Computed values

## C_i defect near the interface of nitrided SiO2 on the (11-20) face of 4H-SiC, depth 0.9 Å in amorphous SiO2 measured from interface 2, 1 N bonds in the +2 charge state, 1 H + 1 O + 2 Si bonds in the -2 charge state
HSE06 results
remark: one site in one model; one charge is only metastable; this method missed its lab check
ε(+2/+1) − E_VBM, 4H-SiC: -0.03 eV
+2/+1 ionization level below the CBM of 4H-SiC: 3.16 eV
(+2/+1) charge transition level above the VBM of amorphous SiO2: 2.57 eV
trap depth below the conduction band of amorphous SiO2, +2/+1 transition: 4.91 eV